DFT results

According to PET-OMat-S (machine-learned potential), the V-W-Cr compound V3W6Cr2 (C2/m) has a G_H of 98.32 GPa, an E_Hill of 261.2 GPa, a VRH Poisson's ratio of 0.328, a longitudinal sound velocity v_l (polycrystalline) of 5.243 km/s, a speed of sound (shear waves, polycrystal) of 2.650 km/s and a Debye temperature from elastic constants of 361.4 K.
At the PBE0 level, Ca2GeTe3 (Immm) shows a G_H of 27.71 GPa, an E_Hill of 68.46 GPa, a VRH Poisson's ratio of 0.235, a longitudinal sound velocity v_l (polycrystalline) of 4.071 km/s, a speed of sound (shear waves, polycrystal) of 2.395 km/s and a Debye temperature from elastic constants of 252.4 K.
At the MACE-MPA-0 (machine-learned potential) level, TiV2Nb2Cr2 (C2/m) shows a G_H of 39.53 GPa, an E_Hill of 109.9 GPa, a Γ-point frequency of the computational cell's topmost phonon branch of 236.0 cm-1, a formation energy referenced to the C2/m phases of Ti3Nb2Cr2 and V3Nb2Cr2 of -12.80 meV atom⁻¹, a VRH Poisson's ratio of 0.390 and a longitudinal sound velocity v_l (polycrystalline) of 5.559 km/s.
At the PET-OMAD-S (machine-learned potential) level, the Rh-Ag-Au-Zn compound Rh2AgAu3Zn6 (I4mm) shows a G_H of 38.61 GPa, an E_Hill of 106.0 GPa, a Γ-point frequency of the computational cell's topmost phonon branch of 236.8 cm-1, a formation energy referenced to the P4/mmm phases of RhAu2Zn3 and RhAg2Zn3 of -6.592 meV atom⁻¹, a VRH Poisson's ratio of 0.373 and a longitudinal sound velocity v_l (polycrystalline) of 3.920 km/s.
At the PET-MAD-S 1.6 (machine-learned potential) level, In5N2As2Sb (Cm) shows a G_H of 29.91 GPa, an E_Hill of 78.81 GPa, a VRH Poisson's ratio of 0.318, a Vickers hardness predicted by an empirical model of 4.516 GPa, a longitudinal sound velocity v_l (polycrystalline) of 4.236 km/s and a speed of sound (shear waves, polycrystal) of 2.190 km/s.
According to PET-OMAD-S (machine-learned potential), the Ir-Cu-Al-Ga compound Ir4CuAlGa2 (Amm2) has a G_H of 93.01 GPa, an E_Hill of 245.6 GPa, a Γ-point frequency of the computational cell's topmost phonon branch of 334.4 cm-1, a formation energy referenced to the I4/mmm phases of Ir4CuGa3 and Ir4CuAl3 of 2.191 meV atom⁻¹, a VRH Poisson's ratio of 0.320 and a longitudinal sound velocity v_l (polycrystalline) of 4.759 km/s.
At the PBEsol level, α-tungstic oxide (P4/nmm) shows a G_H of 99.07 GPa, an E_Hill of 252.0 GPa, an elastic stiffness c11 of 349.3 GPa, an elastic stiffness c12 of 205.2 GPa, an elastic stiffness c13 of 99.84 GPa and an elastic stiffness c33 of 230.4 GPa.
According to PET-MAD-S 1.6 (machine-learned potential), Cd4ZnSeS4 (P1) has a G_H of 18.31 GPa, an E_Hill of 49.93 GPa, a Γ-point frequency of the computational cell's topmost phonon branch of 300.9 cm-1, a formation energy referenced to the I-4 phases of ZnCd4Se5 and ZnCd4S5 of 1.868 meV atom⁻¹, a VRH Poisson's ratio of 0.363 and a longitudinal sound velocity v_l (polycrystalline) of 4.189 km/s.
According to SevenNet-0 (machine-learned potential), the Ti-Co compound Ti7Co6 (R-3m) has a G_H of 32.74 GPa, an E_Hill of 92.01 GPa, an elastic stiffness c11 of 219.1 GPa, an elastic stiffness c12 of 121.0 GPa, an elastic stiffness c13 of 129.5 GPa and an elastic stiffness c33 of 263.4 GPa.
According to MACE-MPA-0 (machine-learned potential), ScKSeS (C2/m) has a G_H of 26.80 GPa, an E_Hill of 66.17 GPa, a Γ-point frequency of the computational cell's topmost phonon branch of 292.5 cm-1, a VRH Poisson's ratio of 0.234, a longitudinal sound velocity v_l (polycrystalline) of 4.877 km/s and a speed of sound (shear waves, polycrystal) of 2.872 km/s.
According to MACE-MPA-0 (machine-learned potential), the Ta-Ni-Al compound Ta2Ni3Al (P63/mmc) has a G_H of 91.00 GPa, an E_Hill of 234.9 GPa, an elastic stiffness c11 of 338.5 GPa, an elastic stiffness c12 of 111.9 GPa, an elastic stiffness c13 of 121.3 GPa and an elastic stiffness c33 of 296.9 GPa.
At the SevenNet-l3i5 (machine-learned potential) level, niobium vanadium oxide (Nb2VO6) (C2/m) shows a G_H of 47.95 GPa, an E_Hill of 124.0 GPa, a Γ-point frequency of the computational cell's topmost phonon branch of 762.7 cm-1, a VRH Poisson's ratio of 0.293, a longitudinal sound velocity v_l (polycrystalline) of 5.929 km/s and a speed of sound (shear waves, polycrystal) of 3.206 km/s.